Simulation summary

r²SCAN gives neutral H at an interstitial site in tetragonal Ga₂PtZr₂ [#127] (relative to the pure elements, supercell of 30 atoms) an energy of formation of -0.33 eV.